{"formula": "cubic Tl3VS4", "sg": "I-43m", "xc": "r2SCAN", "remark": "signs depend on the cell's orientation", "nonlinear optical coefficient d14 [pm/V]": 17.6}
{"formula": "orthorhombic NbO2F", "sg": "Ima2", "xc": "r2SCAN", "remark": "signs depend on the cell's orientation", "nonlinear optical coefficient d33 [pm/V]": 35.3, "nonlinear optical coefficient d32 [pm/V]": 5.82, "nonlinear optical coefficient d31 [pm/V]": 5.48}